Compound & Space group & Theory & Result \\
\hline
CuBSe2 & C2/m, no. 12 & DFT (r2SCAN) & plasma frequency ωp 2.69 eV; root-mean-square Fermi velocity 5.78 ×10⁵ m/s; λ × ρ0 41.2 ×10⁻¹⁶ Ω m²; minimum plasma energy ħω_p 1.35 eV; maximum plasma frequency 4.12 eV; resistivity × MFP along the best axis 18.6 ×10⁻¹⁶ Ω m² \\
C4H13Na5O16P2 & C2/c, no. 15 & r2SCAN+rVV10 shifted to the HSE06 gap & refractive index n (λ → ∞) 1.51; ion-clamped dielectric constant 2.29; n(589 nm) 1.52; Δn (long-wavelength limit) 0.077; birefringence Δn at 589 nm 0.081; Vd 73 \\
La3Te2S & P-3m1, no. 164 & r2SCAN+rVV10 & rigidity modulus 30.7 GPa; Young's modulus 80.0 GPa; Poisson's ratio 0.30; crystal density 6.34 g cm⁻³; inverse volume compressibility 67.4 GPa; universal elastic anisotropy index 3.8 \\
Ga4Nb2Hf & I4/mmm, no. 139 & DFT (r2SCAN) & Ga 4p orbital occupancy per atom 2.2; normalized first moment of the occupied Ga 4p projected density of states about EF -3.56 eV \\